{"compound": "EtSH adsorbed on Ge(111), with one Cl on each top Ge atom", "system": "coverage 0.80 per nm², intact", "method": "r2SCAN+rVV10", "deformation energy of the surface [eV]": 0.00, "deformation energy of the adsorbate [eV]": 0.00, "interaction energy of the deformed adsorbate and surface [eV]": -0.26, "nonlocal dispersion term of the adsorption energy [eV]": -0.17}
{"compound": "BF3 adsorbed on fluorinated β-Ga2O3(010), with 2.9 terminal F and 8.7 bridging F per nm²", "system": "coverage 0.73 per nm², intact", "method": "r2SCAN+rVV10", "remark": "the surface is metastable, as it has a lower form", "deformation energy of the surface [eV]": 0.50, "deformation energy of the adsorbate [eV]": 1.33, "interaction energy of the deformed adsorbate and surface [eV]": -3.07, "nonlocal dispersion term of the adsorption energy [eV]": -0.22, "zero-point energy change on adsorption [eV]": 0.03, "highest harmonic wavenumber of the adsorbate [cm-1]": 1368}
{"compound": "NH2 adsorbed on GaAs(100)-(2×2), ending in As dimers with one H each", "system": "coverage 0.78 per nm², intact", "method": "r2SCAN+rVV10", "remark": "a self-trapped state could be lower; the gap nearly closes, so it's sensitive to the cell and method; at best metastable, as a reacted form is lower in r2SCAN+rVV10", "deformation energy of the surface [eV]": 1.64, "deformation energy of the adsorbate [eV]": 0.01, "interaction energy of the deformed adsorbate and surface [eV]": -2.71, "nonlocal dispersion term of the adsorption energy [eV]": -0.12, "zero-point energy change on adsorption [eV]": 0.18, "highest harmonic wavenumber of the adsorbate [cm-1]": 3494}
{"compound": "adsorbed SiH3(NiPr2) on the hydroxylated (001) surface of monoclinic HfO2, with 7.6 bridging OH groups per nm²", "system": "coverage 0.95 per nm², intact", "method": "r2SCAN+rVV10", "deformation energy of the surface [eV]": 0.76, "deformation energy of the adsorbate [eV]": 2.06, "interaction energy of the deformed adsorbate and surface [eV]": -3.87, "nonlocal dispersion term of the adsorption energy [eV]": -0.63}